DFT results

formula & space group & functional & compression modulus [GPa] \\
\hline
rhombohedral Ge$_{9}$Si & #160 & PET-OMat-S (machine-learned potential) & 58 \\